Computed values

At the r2SCAN+rVV10 level, CaAlC3 (P6/mmm) shows a density of 2.41 g/cm³, an energy above competing phases of 74 meV/atom, a cohesive energy of 6.00 eV/atom and a states at Fermi level of 0.23 per eV per atom.

At the r2SCAN+U level, Cs3NiO2(O2)2 (P-1) shows a density of 4.02 g/cm³ and an energy above competing phases of 21 meV/atom.

According to r2SCAN, Ba2NiTeO6 (R-3m) has a density of 6.63 g/cm³, an energy above competing phases of -43 meV/atom and a cohesive energy of 4.92 eV/atom.

At the r2SCAN+U level, CsCoO2 (I-42d) shows a density of 5.11 g/cm³ and an energy above competing phases of 35 meV/atom.

According to r2SCAN+rVV10, Zr2Cr3Ni (P6_3/mmc) (spin-restricted) has a density of 7.58 g/cm³, a cohesive energy of 4.62 eV/atom and a states at Fermi level of 0.957 per eV per atom.

At the r2SCAN level, Sc3NiGa3Ge2 (P-62m) shows a density of 6.03 g/cm³, an energy above competing phases of -1 meV/atom, a cohesive energy of 4.39 eV/atom and a states at Fermi level of 0.48 per eV per atom.

At the r2SCAN level, NdOH (P2_1/m) shows a density of 6.73 g/cm³.

According to r2SCAN+rVV10, KBaPb6 (P-6m2) has a density of 8.86 g/cm³, an energy above competing phases of 13 meV/atom, a cohesive energy of 3.06 eV/atom and a states at Fermi level of 0.63 per eV per atom.